Simulation summary

Crystal & Symmetry & Functional & Calculated widest gap in the density of states around E$_{F}$ [eV] & Calculated electronic gap between occupied and empty levels [eV] \\
\hline
InHS & P-1 & DD-r2SCANH & 2.970 & 2.970 \\